Task: estimate the MACE-MPA-0 (machine-learned potential) result for Pd2PrSb2 [I4/mmm].
Answer: V/N 23.0 Å³ per atom

Q: What does MACE-MPA-0 (machine-learned potential) give for Ga$_4$Na$_9$ [Cmcm, #63] (under an applied pressure of 2 GPa)?
A: The V/N is 24.0 Å³ per atom.

Task: estimate the EAM (force field) result for CoNiCu [I4mm] (-0.5% uniaxial strain along [110]).
Answer: V/N 11.3 Å³ per atom

Task: estimate the DFT (PBE) result for V$_4$HfN$_5$ [I4/mmm, #139] (under an applied pressure of 3 GPa).
Answer: V/N 9.4 Å³ per atom